Computed values

We ran HSE06 on a neutral Mg monovacancy (VMg) (site 2 of 5) in Mg13Co (C2/m, #12) (28-atom supercell) and found that its DOS within ~0.4 eV of EF is 0.336 states/eV per atom.
When Sc8AlInSe2S4 (C2/m, #12) is calculated with PBEsol, the speed of sound (shear waves, polycrystal) is 3.240 km s⁻¹ and the Debye temperature from elastic constants is 403.1 K.
We ran HSE06 on a S-for-O substitution (SO) (site 7 of 8) in HfTiGe2O8 (Pm, #6) (1 of 32 replaced) (remark: doubtful: the cells may differ in a second way, such as a distortion that only some of them made, so their differences needn't come from the stated change) and found that its substitution energy is 2.7 eV.
When the (110) surface of Sc3RhNi2 (P4/mmm) (8.9 Å film) is calculated with PBEsol, the surface energy γ is 1.5 J/m2.
When a film, in (001) orientation, of ScNiAl2 (thickness ≈ 13 Å) is calculated with SCAN+rVV10 (remark: doubtful: the average over energy may be far from the value at the Fermi level itself, and can even change the other way), the DOS within ~0.2 eV of EF is 0.507 states/eV per atom.
When AgIn3 (P-6m2) is calculated with PBEsol, the enthalpy of formation is 0.0 eV/atom.
We ran r2SCAN on Si substituting for Ga in GaAl2C (P63/mmc) (5.56% Si) and found that its a is 3.052 Å, its lattice parameter c is 13.19 Å, its doped-site bond distance d_avg, averaged over the 12 nearest neighbours is 2.928 Å and its relative change in mean atomic volume is -0.240 %.
We ran PBEsol on Li substituting for Pd in PdAl2 (Fm-3m) (1 in 8) and found that its substitution energy is 2.6 eV.
We ran HSE06 on a (010) slab of InAuZrTe3 (P21/m, #11) (d_slab = 8.1 Å) and found that its calculated smallest valence-to-conduction band gap at the same k-point is 1.189 eV.
When an atomically thin sheet of chromic iodide (R-3, #148) (1L) is calculated with r²SCAN+rVV10, the ionisation energy is 6.1 eV.
We ran HSE06+D3(BJ) on Cl substituting for S in Sn3Ge2S2Se8 (P-3m1) (1 in 6) and found that its DOS within ~0.4 eV of EF is 0.112 states/eV per atom.
We ran HSE06 on Mo2VO6 (P42/mnm, #136) and found that its calculated bandgap is 0.0 eV.
We ran LDA on a Ta-for-W substitution (TaW) in double perovskite barium zinc tungstate (1 of 4 replaced) (remark: doubtful) and found that its total magnetic moment per cell is 1 μ_B.
When a (10-11) slab of ilmenite-type sodium manganese trichloride (d_slab = 5.4 Å) is calculated with HSE12s, the ionisation energy is 7.2 eV.
When a Zn-for-Ga substitution (ZnGa) (8-fold site) in Au8Ga3Sn2 (C2/m, #12) (1 of 6 replaced) is calculated with r2SCAN, the substitution energy is 0.0 eV.
When BaCaCo2O5 (P4/mmm, #123) is calculated with PBEsol, the DOS within ~0.4 eV of EF is 0.755 states/eV per atom, the spin polarisation in the vicinity of the Fermi level is -57.80 % and the maximum local spin moment is 1.388 μ_B.